First-principles data

## ordered HfS₁.₆Se₀.₄ in #12
rVV10 results
lowest zone-center optical phonon frequency (negative if imaginary): 41.13 1/cm

## Al₂Co₃Mg in #123
PBEsol results
lowest zone-center optical phonon frequency (negative if imaginary): 155.3 1/cm

## GaCdSbSe in #160
PBEsol results
lowest zone-center optical phonon frequency (negative if imaginary): 38.35 1/cm

## Ni3GaTe2 in P63/mmc
rVV10 results
lowest zone-center optical phonon frequency (negative if imaginary): 20.36 1/cm

## Sn₄AgSb₅ in #139
PET-OMat-S (machine-learned potential) results
lowest zone-center optical phonon frequency (negative if imaginary): 15.50 1/cm

## BiSnCs in #186
PBEsol results
lowest zone-center optical phonon frequency (negative if imaginary): 31.31 1/cm

## V4AlSe8 in F-43m
PBEsol results
lowest zone-center optical phonon frequency (negative if imaginary): 87.75 1/cm

## MoNbGe₄ in #12
PBEsol results
lowest zone-center optical phonon frequency (negative if imaginary): 147.2 1/cm

## Co2Cu5 in Immm
MEAM (force field) results
lowest zone-center optical phonon frequency (negative if imaginary): 69.27 1/cm

## Cu₆Ba₂P₃ in #189
PBEsol results
lowest zone-center optical phonon frequency (negative if imaginary): 45.34 1/cm

## Ru₅Zr₄Y in #123
MACE-MPA-0 (machine-learned potential) results
lowest zone-center optical phonon frequency (negative if imaginary): 49.03 1/cm

## BaSr2Zn in P4/mmm
MACE-MPA-0 (machine-learned potential) results
lowest zone-center optical phonon frequency (negative if imaginary): 42.12 1/cm

## WRhPt in I4mm
PET-OMat-S (machine-learned potential) results
lowest zone-center optical phonon frequency (negative if imaginary): 107.5 1/cm

## Y2RhSi2 in P4/mbm
PET-MAD-S 1.6 (machine-learned potential) results
lowest zone-center optical phonon frequency (negative if imaginary): 73.70 1/cm

## CuRu₄Ti₅ in #83
PET-MAD-S 1.6 (machine-learned potential) results
lowest zone-center optical phonon frequency (negative if imaginary): 98.67 1/cm

## AlRu₄Ta₃ in #123
MACE-MPA-0 (machine-learned potential) results
lowest zone-center optical phonon frequency (negative if imaginary): 58.52 1/cm

## CaIrSn3 in I4mm
PBEsol results
lowest zone-center optical phonon frequency (negative if imaginary): 46.96 1/cm

## NiInO₃ in #161
PET-OMat-S (machine-learned potential) results
lowest zone-center optical phonon frequency (negative if imaginary): 100.9 1/cm

## Al₈CuRu₃ in #71
PBEsol results
lowest zone-center optical phonon frequency (negative if imaginary): 68.83 1/cm

## Ba2Ag2S2Se in C2/m
PET-OMat-S+D3(BJ) (machine-learned potential) results
lowest zone-center optical phonon frequency (negative if imaginary): 51.79 1/cm

## Sn₂Pb₅S₇ in #2
PBEsol results
lowest zone-center optical phonon frequency (negative if imaginary): -49.65 1/cm

## AgZr₅ in #123
PET-OMat-S (machine-learned potential) results
lowest zone-center optical phonon frequency (negative if imaginary): 65.62 1/cm

## Zn₂AgLa in #62
PBEsol results
lowest zone-center optical phonon frequency (negative if imaginary): 52.12 1/cm

## HfGa₂CdO₆ in #164
PBEsol results
lowest zone-center optical phonon frequency (negative if imaginary): 66.73 1/cm